DFT results

crystal	symmetry	functional	remark	electron effective mass [m_e]
Ba2Cu2HfSe4S	Cm	HISS	-	0.45
Zn<sub>2</sub>AlGaP<sub>2</sub>O<sub>2</sub>	Pc	PBEsol	-	0.18
Li3WO3F3	R3	HSE06	doubtful	4.95
Mg3GeSe4	I-42m	r2SCAN+D3(BJ)	-	0.52
Ca6Se3O2	C2/m	r²SCAN	doubtful: the gap is so narrow that the bands may be inverted	0.78
BaHfSe3	P-1	AM05	doubtful: the gap is so narrow that the bands may be inverted	0.22
Rb2GeClBr3	Immm	PBEsol	-	0.16
Ra<sub>2</sub>YSbO<sub>6</sub>	Fm-3m	r²SCAN	-	0.37
K<sub>2</sub>SICl<sub>3</sub>Br<sub>2</sub>	Fmm2	r²SCAN	-	0.43
Li<sub>3</sub>AgBr<sub>4</sub>	I-42m	LDA	-	0.35
Ac4N2Te3	C2/m	PBEsol	-	0.41
K<sub>2</sub>PdCl<sub>4</sub>	P4/mmm	optB88-vdW	-	0.92
Al<sub>4</sub>AsSb<sub>3</sub>	P-4m2	SCAN	-	0.19
MgAl<sub>2</sub>GeO<sub>6</sub>	R3	PBEsol	-	0.39
Sr<sub>4</sub>H<sub>5</sub>F<sub>3</sub>	P-43m	LDA (VWN)	-	1.09
Mg3Zn3S5Se	P3m1	LDA	-	0.18
In<sub>5</sub>AlAs<sub>3</sub>P<sub>3</sub>	P3m1	LDA	doubtful: the gap is so narrow that the bands may be inverted	0.02
Tl<sub>2</sub>AlH<sub>5</sub>	P4/mmm	HLE16	-	0.32
MgCdSSe	P3m1	WC	-	0.16
BaPtSeO<sub>6</sub>	P312	PBEsol	-	1.02
LiSrRhF<sub>6</sub>	P312	HSE06	doubtful	5.69
ZnAt<sub>2</sub>	P4<sub>2</sub>/nmc	r2SCAN+D4+SOC	-	0.12
Ca<sub>3</sub>Bi<sub>2</sub>Se<sub>6</sub>	R-3m	r2SCAN+rVV10	-	0.29
ZrHf<sub>2</sub>SSe<sub>5</sub>	P3m1	r2SCAN+rVV10	-	0.52